Calculated properties

Q: What does HSE06 give for AlCr(BO3)2 in R-3, rhombohedral?
A: The magnetization M is 0.30 μ_B/atom.

Task: estimate the r²SCAN+U result for Mn2VO5 in Cc.
Answer: magnetization M 1.12 μ_B/atom